Cd1 Ge1 Rb2 Se4 [I-4, tetragonal], I-4 order with 100% unlike pairs | HSE06 | a-axis lattice constant: 7.707 Å | cell length c: 8.893 Å | mass density: 4.224 g/cm³ | avg. NN distance r<sub>NN</sub>: 2.688 Å
intermetallic Sc<sub>4</sub>TiCd<sub>5</sub> [P4/mmm, tetragonal], -1% biaxial strain in the (110) plane | PET-OMat-S (machine-learned potential) | average volume per atom: 21 Å^3/atom
Cd4Te3Se [P-43m] | r2SCAN | hole effective mass (harmonic mean over directions): 0.206 m₀
As1 F5 Fr2 O1 [I4mm, tetragonal] | r2SCAN | theoretical E<sub>g</sub>: 4.0 eV